r2SCAN+U+rVV10 predicts that the (113) surface of CuMg9O10 (space group C2/m) has an ionisation energy of 4.77 eV.

DFT-HSE06 predicts that Li₂SiOS₂ (space group Cmc2₁) has a calculated E_g^dir of 4.70 eV, a calculated density of 1.96 g cm⁻³ and an energy above the lowest-energy combination of other phases of 46 meV per atom.